DFT results

Calculations on interstitial Fe in wurtzite GaN in P63mc (charge +3, spin 5/2, about C3v symmetry, nucleus: Fe with 3 N at 1.94 Å and 6 Ga at 2.43 to 2.54 Å, part of the defect and with the most spin) with DFT-HSE06 (remark: transition-metal guests' couplings missed their lab check; the orbital term is left out, and may be large) yield a ⁵⁷Fe hyperfine principal value of smallest magnitude of -13.5 MHz, an intermediate-magnitude eigenvalue of the iron-57 hyperfine A-tensor of -13.5 MHz, a largest-magnitude principal value of the ⁵⁷Fe hyperfine tensor of -14.9 MHz and a core spin-polarisation part of the isotropic HFCC a_iso of ⁵⁷Fe of -25.3 MHz.